Relaxed structures from a DFT study of interstitial H near the interface of Si3N4 on GaN(1-100)

They can include metastable forms and reference structures, such as a clean host or a free molecule. Learned potentials proposed many of the starting structures, and made any amorphous part.

A periodic cell (Ga80H19N150Si50, charge +1), relaxed in r2SCAN:
299
Lattice="12.7344 0 0 0 10.3688 0 -0.7444 -0.0573 24.4299" pbc="T T T"
H 7.731 9.931 0.012
Ga 10.953 2.436 0.531
Ga 4.724 2.466 0.509
Ga 7.803 2.601 0.469
N 4.559 4.488 0.568
N 1.498 9.583 0.594
Ga 1.459 2.519 0.665
N 1.306 4.556 0.675
N 7.692 4.622 0.703
N 10.866 9.689 0.696
N 10.827 4.456 0.754
Ga 1.309 7.666 0.891
Ga 10.853 7.724 0.932
Ga 4.541 7.763 0.941
N 4.752 9.695 0.858
Ga 7.725 7.732 0.979
N 7.784 9.668 0.997
N 9.353 1.953 1.548
Ga 12.568 10.324 1.517
N 3.104 1.938 1.587
N 12.551 1.909 1.565
N 6.278 2.004 1.624
Ga 2.944 5.14 1.606
Ga 6.126 5.147 1.722
Ga 12.45 5.138 1.688
Ga 3.052 10.352 1.655
Ga 9.379 0.017 1.75
Ga 6.242 0.067 1.831
Ga 9.287 5.141 1.751
N 2.924 7.084 1.778
N 6.099 7.08 1.83
N 12.443 7.098 1.828
N 9.295 7.081 1.876
Ga 12.529 2.538 3.443
N 12.546 9.713 3.411
Ga 3.029 2.56 3.454
Ga 6.198 2.581 3.491
Ga 9.35 2.558 3.456
N 2.973 4.511 3.45
N 6.136 4.52 3.529
N 12.502 4.492 3.505
N 2.992 9.704 3.476
N 9.311 4.498 3.553
Ga 2.944 7.74 3.588
Ga 6.133 7.755 3.629
Ga 12.495 7.755 3.611
N 6.176 9.715 3.602
N 9.369 9.716 3.559
Ga 9.324 7.755 3.652
N 1.408 1.931 4.369
N 4.598 1.935 4.416
N 7.778 1.934 4.426
N 10.947 1.925 4.396
Ga 1.374 5.14 4.415
Ga 4.538 5.16 4.446
Ga 1.386 10.348 4.387
Ga 10.98 10.345 4.425
Ga 10.921 5.142 4.463
Ga 7.729 5.16 4.479
N 1.359 7.097 4.486
N 4.531 7.111 4.501
N 7.721 7.109 4.525
N 10.917 7.097 4.524
Ga 4.562 10.355 4.458
Ga 7.779 10.356 4.485
Ga 1.393 2.559 6.241
N 1.383 9.701 6.228
Ga 4.578 2.573 6.272
Ga 7.761 2.568 6.284
Ga 10.943 2.553 6.264
N 1.386 4.51 6.257
N 4.556 4.522 6.278
N 7.73 4.515 6.299
N 10.919 4.503 6.294
Ga 1.368 7.742 6.309
Ga 10.917 7.738 6.342
Ga 4.547 7.755 6.328
Ga 7.728 7.751 6.346
N 4.551 9.71 6.276
N 7.761 9.703 6.291
N 10.963 9.696 6.26
Ga 6.157 -0.012 7.171
N -0.189 1.916 7.187
N 2.979 1.933 7.187
N 6.163 1.942 7.212
N 9.356 1.921 7.198
Ga -0.209 5.134 7.199
Ga 9.321 5.142 7.228
Ga 2.969 5.155 7.21
Ga 6.143 5.161 7.229
N -0.219 7.089 7.219
N 2.955 7.108 7.223
N 6.134 7.114 7.245
N 9.316 7.094 7.241
Ga -0.186 10.332 7.191
Ga 2.955 10.348 7.182
Ga 9.365 10.337 7.176
Ga -0.187 2.533 9.05
Ga 2.986 2.583 9.036
N -0.206 4.484 9.032
Ga -0.24 7.724 9.043
Ga 2.955 7.756 9.046
N -0.177 9.679 9.024
N 2.963 9.71 9.011
N 6.155 9.724 8.979
N 9.35 9.678 8.983
Ga 6.167 2.593 9.07
Ga 9.351 2.552 9.053
N 2.987 4.531 9.053
N 6.147 4.535 9.063
N 9.297 4.499 9.063
Ga 9.29 7.725 9.075
Ga 6.136 7.77 9.076
Ga 4.569 0.033 9.871
Ga 7.762 -0.018 9.872
Ga 10.914 5.093 9.946
N 10.894 7.045 9.935
N 1.354 7.09 9.942
Ga 10.94 10.287 9.909
N 1.423 1.907 9.99
N 7.766 1.945 9.997
N 10.953 1.873 9.967
N 4.558 1.991 10.009
Ga 1.381 5.131 9.96
Ga 4.579 5.175 10.015
Ga 7.713 5.156 10.041
N 4.537 7.126 9.979
N 7.698 7.106 10.034
Ga 1.4 10.322 9.993
N 7.759 9.684 11.639
N 4.615 9.779 11.643
N 10.9 4.398 11.749
Ga 1.296 7.734 11.744
N 10.947 9.584 11.689
Ga 1.46 2.524 11.832
Ga 10.976 2.456 11.822
N 1.408 4.468 11.783
Ga 10.831 7.643 11.755
Ga 4.487 7.821 11.776
Ga 7.801 2.599 11.857
Ga 4.568 2.675 11.87
N 4.609 4.621 11.884
N 7.659 4.551 11.903
Ga 7.65 7.762 11.889
N 1.433 9.691 11.854
Ga 6.227 0.054 12.538
N 6.176 1.974 12.647
N -0.303 6.961 12.627
Ga 9.36 10.146 12.619
N -0.095 1.846 12.745
Ga -0.236 4.962 12.698
N 2.853 7.105 12.704
Ga -0.23 10.243 12.747
N 9.384 1.735 12.787
Ga 9.333 4.963 12.781
Ga 2.942 5.17 12.762
N 9.269 6.945 12.764
Ga 3.138 10.336 12.762
N 6 7.374 12.934
N 3.037 1.93 12.978
Ga 6.123 5.303 13.038
H 6.169 2.149 13.655
H 11.966 9.895 14.137
Si 2.664 7.99 14.223
N 3.836 9.176 14.15
N 8.964 9.209 14.214
N -0.318 4.037 14.336
Si -0.303 7.423 14.291
Si 5.452 8.565 14.348
Si -0.11 2.377 14.448
N 9.289 3.885 14.366
N 3.163 4.35 14.418
Si 9.277 7.551 14.438
N 6.365 9.982 14.368
Si 9.578 2.196 14.504
Si 2.914 2.662 14.642
N 1.05 8.454 14.617
N 6.019 5.005 14.995
N 10.879 7.517 14.96
N 11.164 1.78 15.127
Si 7.869 10.05 15.183
N 1.401 2.137 15.388
N 0.28 6.283 15.411
H 11.164 0.852 15.535
Si 4.474 4.429 15.521
N 8.422 6.333 15.495
N 8.572 1.24 15.627
N 2.869 7.147 15.683
N 5.574 7.584 15.748
N 4.273 2.658 15.813
Si 9.167 4.69 15.845
Si -0.373 4.82 15.829
H 10.933 7.287 15.945
Si 6.763 6.321 16.03
Si 1.266 7.437 16.084
H 7.318 3.52 16.422
N 10.767 4.849 16.504
N 7.674 9.06 16.551
Si 4.194 7.125 16.669
H 6.696 8.823 16.689
N 2.218 0.104 16.913
N 8.229 3.574 16.879
N 4.259 5.383 16.985
Si 1.604 1.751 17.122
H 1.588 4.837 17.073
N 0.645 4.484 17.2
Si 8.631 1.896 17.289
Si 4.417 2.244 17.473
N 0.779 8.008 17.567
H 9.889 9.784 17.581
Si 1.018 9.707 17.84
N 6.602 6.278 17.909
Si 8.515 9.482 17.95
N 12.028 9.942 17.932
N 4.77 0.607 18.048
N 2.838 2.499 18.141
Si 10.839 5.349 18.107
N 3.84 8.116 18.061
Si 3.421 9.848 18.104
Si 5.366 5.107 18.247
N 7.725 0.683 18.315
N 0.22 1.99 18.258
N 10.086 2.121 18.273
N 5.581 3.305 18.277
N 10.871 7.042 18.278
Si 12.05 8.209 18.443
Si 11.477 1.044 18.691
Si 0.349 3.695 18.681
H 2.312 6.209 18.806
Si 6.201 0.302 19.048
N 9.317 5.138 18.971
N 8.448 8.098 18.975
N 11.569 4.231 19.222
Si 6.847 7.534 19.288
N 2.052 9.811 19.257
Si 9.949 3.529 19.397
Si 9.519 6.849 19.382
Si 3.406 7.004 19.35
N 6.028 9.031 19.441
N 4.733 5.876 19.698
Si 2.747 2.867 19.848
Si 5.741 2.809 19.947
N 1.573 4.173 19.851
H 7.446 4.391 19.895
N -0.201 8.336 20.068
H 5.321 8.956 20.168
N 11.036 0.445 20.358
H 1.845 0.872 20.455
N 6.001 1.22 20.525
Si 1.418 8.831 20.502
N 4.254 3.323 20.572
N 6.905 3.901 20.613
N 2.791 7.799 20.787
N 2.05 1.746 20.927
N 9.43 2.845 20.918
H 12.056 3.312 20.878
N 9.963 6.887 21.004
N 6.86 7.237 21.018
Si 4.778 4.866 21.118
H 10.669 6.172 21.198
Si 11.855 9.492 21.17
H 7.148 6.308 21.296
Si 1.683 4.885 21.388
Si 10.588 1.703 21.546
N 12.066 2.53 21.523
N 0.7 9.714 21.813
Si 8.027 3.284 21.871
N 3.294 5.345 21.867
H 2.893 9.857 22.011
Si 0.919 2.258 22.116
N 1.037 6.286 22.227
Si 5.952 1.077 22.315
Si 2.641 6.99 22.292
H 11.53 3.834 22.443
Si 9.793 7.822 22.392
Si 6.946 8.296 22.452
N 10.989 9.052 22.546
N 1.273 3.836 22.629
N 5.53 4.896 22.711
N 8.529 9.029 22.652
N 5.795 9.653 22.689
N 8.434 4.656 22.844
N 7.181 2.152 22.91
N 11.439 4.773 22.867
N 2.825 9.542 22.975
N 10.137 1.319 23.19
N 4.575 1.371 23.391
Si 0.319 5.103 23.396
Si 9.844 10.02 23.394
Si 1.206 10.116 23.386
Si 4.059 5.303 23.501
Si 6.98 5.362 23.537
N 0.871 1.384 23.553
Si 9.952 5.151 23.584
Si 4.314 10.063 23.607
N 9.92 6.814 23.733
N 3.6 6.938 23.692
N 6.867 7.059 23.659
H 0.136 6.779 24.05

A periodic cell (Ga80H19N150Si50, net moment 1 μB), relaxed in r2SCAN:
299
Lattice="12.7344 0 0 0 10.3688 0 -0.7444 -0.0573 24.4299" pbc="T T T"
Ga 4.686 2.425 0.452
Ga 10.941 2.453 0.541
Ga 7.788 2.592 0.458
N 4.552 4.473 0.523
N 1.409 9.593 0.593
Ga 1.453 2.531 0.7
N 10.826 4.467 0.747
N 1.28 4.578 0.707
N 7.691 4.61 0.696
N 10.848 9.69 0.68
N 4.732 9.689 0.832
Ga 1.272 7.681 0.942
Ga 4.555 7.749 0.946
Ga 10.831 7.727 0.943
Ga 7.713 7.717 0.968
N 7.771 9.655 0.971
N 9.339 1.951 1.536
Ga 12.529 10.335 1.54
N 3.094 1.928 1.592
N 12.536 1.917 1.563
N 6.25 1.986 1.565
Ga 2.948 5.127 1.592
Ga 9.356 0.014 1.738
Ga 6.103 5.125 1.695
Ga 12.435 5.141 1.717
Ga 3.04 10.341 1.653
Ga 6.22 0.05 1.793
Ga 9.275 5.136 1.75
N 2.912 7.083 1.75
N 6.105 7.063 1.835
N 9.28 7.075 1.876
N 12.411 7.103 1.856
N 2.967 4.507 3.444
N 12.525 9.712 3.423
Ga 12.518 2.537 3.455
Ga 3.02 2.555 3.456
Ga 6.179 2.565 3.457
Ga 9.337 2.552 3.453
N 6.126 4.503 3.51
N 9.303 4.491 3.55
N 12.486 4.487 3.524
N 2.976 9.69 3.47
N 9.356 9.71 3.547
Ga 2.936 7.728 3.58
Ga 6.128 7.746 3.627
Ga 12.474 7.757 3.636
N 6.164 9.708 3.579
Ga 9.309 7.748 3.654
N 1.399 1.925 4.371
N 4.591 1.924 4.408
N 7.758 1.926 4.408
N 10.932 1.92 4.396
Ga 1.369 5.133 4.417
Ga 4.534 5.147 4.437
Ga 1.375 10.343 4.388
Ga 4.553 10.344 4.447
Ga 10.959 10.342 4.431
Ga 7.713 5.147 4.469
Ga 10.904 5.137 4.474
N 1.351 7.091 4.483
N 4.523 7.1 4.493
N 7.71 7.098 4.528
N 10.898 7.091 4.536
Ga 7.761 10.349 4.471
Ga 1.386 2.552 6.243
N 1.374 9.693 6.229
Ga 10.932 2.547 6.266
Ga 4.571 2.564 6.265
Ga 7.747 2.559 6.272
N 1.379 4.504 6.261
N 4.55 4.514 6.274
N 7.72 4.506 6.295
N 10.908 4.496 6.303
Ga 1.362 7.735 6.309
Ga 4.539 7.746 6.321
Ga 7.719 7.743 6.345
N 4.543 9.7 6.27
N 7.75 9.696 6.283
N 10.95 9.69 6.265
Ga 10.904 7.733 6.35
N -0.199 1.91 7.191
N 2.974 1.926 7.188
N 6.155 1.933 7.211
N 9.342 1.915 7.197
Ga -0.217 5.128 7.2
Ga 2.963 5.147 7.208
Ga 9.309 5.134 7.23
Ga 6.135 5.153 7.225
N 2.949 7.1 7.224
N 6.124 7.106 7.245
N 9.303 7.087 7.249
N 12.508 7.083 7.221
Ga -0.195 10.326 7.19
Ga 2.949 10.341 7.179
Ga 6.147 10.349 7.166
Ga 9.351 10.331 7.175
Ga -0.193 2.527 9.05
Ga 2.981 2.576 9.035
N -0.212 4.478 9.037
Ga -0.244 7.718 9.043
Ga 2.95 7.749 9.045
N -0.183 9.673 9.028
N 2.958 9.704 9.013
N 6.149 9.717 8.978
N 9.342 9.673 8.986
Ga 9.342 2.545 9.05
Ga 6.16 2.585 9.066
N 2.983 4.524 9.057
N 6.142 4.528 9.065
N 9.29 4.493 9.069
Ga 9.283 7.72 9.078
Ga 6.13 7.763 9.074
Ga 4.564 0.027 9.869
Ga 7.754 -0.023 9.871
Ga 10.909 5.088 9.947
N 10.889 7.04 9.941
N 1.35 7.084 9.947
Ga 10.934 10.283 9.906
N 1.418 1.901 9.995
N 7.758 1.938 10
N 10.946 1.868 9.971
N 4.553 1.985 10.013
Ga 1.376 5.125 9.961
Ga 7.706 5.149 10.041
Ga 4.573 5.169 10.014
N 4.532 7.12 9.983
N 7.691 7.099 10.04
Ga 1.395 10.317 9.992
N 7.755 9.68 11.642
N 4.612 9.774 11.646
Ga 1.294 7.731 11.745
N 10.946 9.582 11.692
Ga 1.458 2.52 11.833
Ga 10.972 2.453 11.82
N 10.899 4.396 11.756
N 1.404 4.465 11.79
Ga 10.831 7.641 11.757
Ga 4.486 7.817 11.776
Ga 7.796 2.594 11.855
Ga 4.563 2.669 11.869
N 7.656 4.547 11.909
N 4.607 4.617 11.888
Ga 7.647 7.756 11.89
N 1.431 9.687 11.86
Ga 6.223 0.05 12.539
N -0.304 6.96 12.638
Ga 9.356 10.143 12.615
N 6.172 1.97 12.652
Ga -0.238 4.959 12.703
N 2.851 7.101 12.708
Ga -0.232 10.242 12.744
N 9.381 1.731 12.792
N -0.097 1.846 12.753
Ga 9.331 4.959 12.781
Ga 2.941 5.166 12.762
N 9.268 6.943 12.77
Ga 3.135 10.332 12.766
N 5.997 7.371 12.941
N 3.032 1.925 12.989
Ga 6.12 5.297 13.037
H 6.166 2.147 13.659
H 11.976 9.887 14.139
Si 2.67 7.984 14.226
N 3.839 9.172 14.157
N 8.97 9.209 14.215
N -0.314 4.038 14.349
Si -0.301 7.421 14.301
N 9.297 3.884 14.371
N 3.162 4.348 14.422
Si 9.28 7.55 14.44
Si 5.453 8.557 14.351
N 6.367 9.975 14.371
Si 9.578 2.194 14.503
Si -0.112 2.377 14.454
Si 2.909 2.66 14.645
N 1.056 8.448 14.628
N 6.021 4.995 14.997
N 10.881 7.518 14.971
N 11.162 1.777 15.133
Si 7.871 10.048 15.181
N 1.396 2.149 15.401
N 0.28 6.282 15.425
H 11.162 0.839 15.519
Si 4.475 4.422 15.523
N 8.428 6.329 15.498
N 8.571 1.24 15.626
N 2.878 7.136 15.685
N 4.262 2.653 15.818
Si 9.176 4.688 15.848
Si -0.363 4.817 15.844
N 5.58 7.576 15.754
Si 6.767 6.308 16.027
H 10.933 7.282 15.955
Si 1.277 7.43 16.087
H 7.323 3.527 16.438
N 10.775 4.847 16.514
N 7.685 9.056 16.548
Si 4.199 7.111 16.678
H 6.711 8.801 16.684
N 2.233 0.112 16.888
N 8.24 3.574 16.884
N 4.267 5.37 16.991
Si 1.616 1.76 17.132
H 1.592 4.854 17.098
N 0.649 4.499 17.23
Si 8.638 1.896 17.285
Si 4.419 2.237 17.475
N 0.801 8.013 17.57
H 9.905 9.783 17.569
Si 1.037 9.717 17.821
N 6.619 6.258 17.899
Si 8.532 9.477 17.941
N 12.046 9.945 17.939
N 4.782 0.593 18.023
Si 10.856 5.345 18.116
N 3.847 8.092 18.071
Si 3.437 9.835 18.085
N 2.841 2.504 18.164
N 5.611 3.285 18.249
Si 5.384 5.086 18.245
N 7.741 0.676 18.308
N 0.238 2.001 18.281
N 10.095 2.128 18.265
N 10.904 7.039 18.292
Si 12.081 8.207 18.45
Si 11.49 1.062 18.674
Si 0.368 3.71 18.72
H 2.335 6.187 18.844
Si 6.211 0.274 19.022
N 9.331 5.143 18.978
N 8.472 8.089 18.96
N 11.575 4.229 19.238
N 2.08 9.835 19.222
Si 6.872 7.51 19.268
Si 9.957 3.529 19.405
Si 9.541 6.849 19.388
Si 3.44 6.975 19.387
N 6.046 9.003 19.404
N 4.763 5.834 19.704
Si 5.786 2.769 19.913
Si 2.751 2.884 19.875
N 1.56 4.168 19.929
H 7.495 4.354 19.888
N -0.152 8.348 20.082
H 5.346 8.929 20.138
N 11.04 0.472 20.336
Si 1.498 8.836 20.439
N 6.008 1.172 20.501
N 4.299 3.26 20.529
N 6.953 3.839 20.586
N 2.837 7.806 20.793
N 9.458 2.842 20.929
H 12.08 3.359 20.932
N 10.018 6.906 20.997
N 6.901 7.217 20.994
N 2.136 1.809 21.093
Si 4.773 4.804 21.122
Si 11.842 9.522 21.112
H 10.718 6.187 21.201
H 1.182 0.435 21.274
H 7.044 6.26 21.282
N -0.613 2.534 21.523
Si 1.738 5.016 21.465
H 2.931 1.462 21.641
Si 10.624 1.724 21.553
N 0.739 9.917 21.686
Si 8.024 3.24 21.878
N 3.342 5.239 21.88
Si 0.945 2.406 22.21
Si 5.892 1.007 22.287
N 1.143 6.438 22.341
Si 9.827 7.83 22.385
Si 6.966 8.266 22.434
H 11.563 3.924 22.465
Si 2.634 7.44 22.496
N 11.05 9.067 22.53
N 8.559 9.037 22.612
N 1.217 3.979 22.692
N 5.575 4.859 22.687
N 5.752 9.583 22.657
N 8.446 4.617 22.847
N 11.447 4.866 22.844
N 7.117 2.104 22.896
N 2.66 9.194 23.065
N 10.159 1.323 23.18
N 4.406 1.253 23.261
Si 4.072 5.302 23.442
Si 9.863 10.027 23.383
Si 1.21 10.087 23.417
Si 0.307 5.25 23.456
Si 6.992 5.339 23.528
Si 4.181 9.916 23.514
N 0.986 1.394 23.561
Si 9.95 5.165 23.581
N 6.914 7.039 23.643
N 9.919 6.832 23.731
N 3.752 6.943 23.68
H -0.017 6.77 24.12
H 6.971 9.863 24.418

A periodic cell (Ga80H19N150Si50, charge +1), relaxed in r2SCAN:
299
Lattice="12.7344 0 0 0 10.3688 0 -0.7444 -0.0573 24.4299" pbc="T T T"
Ga 4.678 2.425 0.467
Ga 10.939 2.444 0.534
Ga 7.783 2.588 0.459
N 4.549 4.465 0.528
N 1.418 9.614 0.614
Ga 1.46 2.539 0.679
N 10.828 4.459 0.747
N 1.289 4.582 0.687
N 7.688 4.603 0.703
N 10.837 9.692 0.695
Ga 1.275 7.697 0.935
Ga 10.828 7.728 0.939
N 4.73 9.688 0.862
Ga 4.556 7.749 0.973
Ga 7.713 7.713 0.973
N 7.764 9.653 0.978
N 9.335 1.949 1.541
Ga 12.53 10.34 1.532
N 3.091 1.933 1.607
N 12.539 1.923 1.56
N 6.248 1.988 1.579
Ga 2.943 5.133 1.588
Ga 9.35 0.013 1.746
Ga 6.102 5.122 1.697
Ga 9.277 5.134 1.747
Ga 12.441 5.141 1.698
Ga 3.025 10.346 1.656
Ga 6.22 0.055 1.806
N 2.907 7.087 1.764
N 6.107 7.059 1.849
N 12.414 7.103 1.842
N 9.279 7.074 1.881
Ga 12.517 2.543 3.445
N 2.965 4.513 3.444
N 12.523 9.717 3.422
Ga 3.019 2.561 3.459
Ga 6.178 2.57 3.464
Ga 9.335 2.556 3.451
N 6.123 4.507 3.514
N 12.488 4.494 3.513
N 2.972 9.698 3.478
N 9.302 4.494 3.55
Ga 2.932 7.736 3.587
Ga 6.129 7.749 3.635
Ga 12.474 7.76 3.624
N 6.164 9.711 3.59
N 9.351 9.712 3.555
Ga 9.308 7.751 3.655
N 1.395 1.932 4.37
N 4.589 1.929 4.413
N 7.758 1.931 4.411
N 10.932 1.925 4.393
Ga 1.366 5.14 4.411
Ga 4.531 5.154 4.438
Ga 1.371 10.349 4.388
Ga 4.55 10.349 4.45
Ga 10.958 10.346 4.429
Ga 10.906 5.142 4.466
Ga 7.714 5.152 4.469
N 1.346 7.098 4.484
N 4.52 7.107 4.498
N 7.711 7.102 4.533
N 10.9 7.097 4.531
Ga 7.76 10.353 4.478
Ga 1.383 2.559 6.24
N 1.371 9.7 6.228
Ga 4.57 2.57 6.267
Ga 7.747 2.566 6.273
Ga 10.931 2.553 6.262
N 1.377 4.51 6.255
N 4.548 4.52 6.273
N 7.719 4.512 6.293
N 10.908 4.502 6.296
Ga 1.358 7.741 6.308
Ga 7.719 7.748 6.349
Ga 10.903 7.738 6.347
Ga 4.537 7.752 6.325
N 4.541 9.707 6.272
N 7.749 9.701 6.287
N 10.949 9.696 6.263
Ga 6.145 -0.015 7.168
N -0.201 1.916 7.185
N 2.97 1.933 7.184
N 6.154 1.939 7.209
N 9.342 1.921 7.193
Ga -0.219 5.134 7.197
Ga 9.309 5.14 7.227
Ga 2.961 5.154 7.206
Ga 6.134 5.159 7.224
N 2.946 7.107 7.221
N 6.123 7.112 7.245
N 9.305 7.092 7.246
N 12.506 7.089 7.219
Ga -0.198 10.332 7.19
Ga 2.946 10.347 7.179
Ga 9.351 10.337 7.176
Ga -0.195 2.534 9.047
Ga 2.978 2.583 9.032
Ga 9.342 2.551 9.049
N -0.213 4.484 9.03
Ga -0.247 7.724 9.042
Ga 2.948 7.755 9.044
N -0.185 9.679 9.024
N 2.956 9.71 9.009
N 6.148 9.723 8.976
N 9.341 9.678 8.984
Ga 6.16 2.592 9.066
N 2.98 4.53 9.051
N 6.141 4.534 9.061
N 9.289 4.498 9.064
Ga 9.282 7.725 9.077
Ga 6.129 7.769 9.075
Ga 4.563 0.032 9.869
Ga 7.753 -0.018 9.872
Ga 10.908 5.093 9.946
N 10.888 7.045 9.936
N 1.348 7.09 9.941
Ga 10.932 10.288 9.907
N 1.415 1.907 9.987
N 7.758 1.944 9.996
N 10.945 1.874 9.966
N 4.551 1.991 10.006
Ga 1.374 5.132 9.958
Ga 4.572 5.175 10.012
Ga 7.706 5.155 10.04
N 4.53 7.126 9.978
N 7.69 7.105 10.036
Ga 1.393 10.322 9.99
N 7.755 9.685 11.639
N 4.612 9.779 11.641
Ga 1.291 7.735 11.742
N 10.944 9.586 11.688
Ga 1.454 2.525 11.828
Ga 10.971 2.457 11.82
N 10.898 4.4 11.75
N 1.402 4.469 11.782
Ga 10.829 7.645 11.756
Ga 4.484 7.822 11.774
Ga 7.795 2.598 11.856
Ga 4.563 2.674 11.866
N 4.604 4.621 11.882
N 7.655 4.551 11.905
Ga 7.647 7.762 11.89
N 1.429 9.692 11.853
Ga 6.223 0.054 12.54
N 6.17 1.974 12.647
N -0.305 6.963 12.63
Ga 9.356 10.148 12.617
N -0.099 1.849 12.746
Ga -0.239 4.962 12.702
N 2.85 7.106 12.7
Ga -0.233 10.246 12.745
N 9.38 1.737 12.787
Ga 9.331 4.964 12.781
Ga 2.937 5.171 12.758
N 9.268 6.947 12.764
Ga 3.134 10.337 12.76
N 5.996 7.373 12.934
N 3.03 1.93 12.973
Ga 6.118 5.302 13.034
H 6.161 2.15 13.654
N 3.837 9.177 14.148
H 11.967 9.892 14.135
Si 2.666 7.991 14.219
N 8.964 9.21 14.213
N -0.311 4.041 14.345
Si -0.302 7.425 14.295
Si 5.451 8.564 14.348
N 9.299 3.889 14.368
N 3.156 4.351 14.413
Si 9.28 7.553 14.437
N 6.366 9.98 14.371
Si 9.579 2.198 14.502
Si -0.11 2.379 14.451
Si 2.907 2.662 14.636
N 1.054 8.455 14.618
N 6.015 5.004 14.994
N 10.881 7.52 14.964
N 11.163 1.78 15.127
Si 7.871 10.052 15.183
N 1.4 2.141 15.392
N 0.283 6.287 15.417
H 11.164 0.85 15.531
Si 4.469 4.423 15.513
N 8.428 6.333 15.492
N 8.575 1.242 15.625
N 2.875 7.145 15.677
N 4.271 2.654 15.796
Si 9.182 4.692 15.849
Si -0.361 4.822 15.84
N 5.577 7.582 15.75
H 10.935 7.284 15.948
Si 6.769 6.316 16.019
Si 1.274 7.439 16.083
H 7.333 3.52 16.43
N 10.779 4.856 16.513
N 7.682 9.061 16.553
Si 4.197 7.106 16.665
H 6.708 8.803 16.68
N 2.234 0.102 16.891
N 8.248 3.575 16.88
N 4.249 5.369 16.989
Si 1.618 1.755 17.129
H 1.597 4.842 17.086
N 0.65 4.5 17.223
Si 8.649 1.898 17.287
Si 4.426 2.237 17.453
N 0.807 8.01 17.572
H 9.907 9.776 17.577
Si 1.044 9.712 17.835
N 6.609 6.266 17.892
Si 8.532 9.477 17.949
N 12.054 9.944 17.943
N 4.793 0.589 17.996
N 2.855 2.503 18.14
Si 10.863 5.343 18.12
N 3.836 8.079 18.067
Si 3.443 9.841 18.077
N 5.62 3.285 18.232
Si 5.382 5.083 18.231
N 7.743 0.683 18.307
N 0.241 1.996 18.271
N 10.103 2.122 18.272
N 10.913 7.037 18.312
Si 12.088 8.21 18.46
Si 11.498 1.051 18.697
Si 0.371 3.702 18.711
Si 6.21 0.281 19.007
N 9.334 5.136 18.977
N 8.467 8.08 18.96
H 2.209 6.302 19.11
N 11.581 4.225 19.238
N 2.107 9.837 19.235
Si 6.865 7.513 19.262
Si 9.964 3.523 19.407
Si 9.54 6.842 19.39
Si 3.466 6.987 19.384
N 6.027 9.012 19.413
N 4.755 5.837 19.69
Si 5.795 2.773 19.901
Si 2.763 2.881 19.857
N 1.578 4.17 19.896
H 7.508 4.353 19.889
N -0.142 8.371 20.083
H 5.615 9.009 20.341
N 11.035 0.455 20.356
N 6.001 1.171 20.497
N 4.315 3.27 20.509
Si 1.425 9.006 20.519
N 6.954 3.846 20.584
N 9.453 2.837 20.931
H 12.071 3.357 20.947
N 2.96 7.954 20.863
N 2.139 1.824 21.035
N 9.967 6.893 21.013
N 6.864 7.225 20.997
H 3.646 8.704 20.992
Si 4.784 4.799 21.115
H 10.665 6.174 21.229
Si 11.84 9.508 21.175
H 7.059 6.273 21.276
Si 1.752 4.994 21.435
H 2.868 1.3 21.509
N -0.63 2.534 21.539
Si 10.619 1.713 21.555
N 0.663 9.81 21.82
Si 8.024 3.235 21.876
N 3.35 5.26 21.86
Si 0.957 2.346 22.158
Si 5.877 1.015 22.287
N 1.159 6.439 22.287
Si 9.768 7.826 22.395
H 11.559 3.925 22.459
Si 6.933 8.257 22.451
N 10.968 9.053 22.543
N 1.208 3.959 22.646
Si 2.592 7.448 22.584
N 8.499 9.036 22.647
N 5.705 9.569 22.63
N 5.568 4.848 22.691
N 11.443 4.871 22.843
N 7.11 2.101 22.899
N 8.439 4.608 22.854
N 2.672 9.193 23.102
N 10.141 1.323 23.193
N 4.42 1.254 23.3
Si 0.317 5.229 23.417
Si 4.063 5.288 23.437
Si 9.824 10.026 23.395
Si 1.196 10.105 23.398
Si 6.985 5.328 23.532
N 1.025 1.415 23.57
Si 9.944 5.16 23.582
Si 4.178 9.927 23.551
N 9.879 6.823 23.74
N 3.727 6.919 23.718
N 6.88 7.027 23.653
H 0.048 6.788 24.093
H 6.981 9.864 24.426
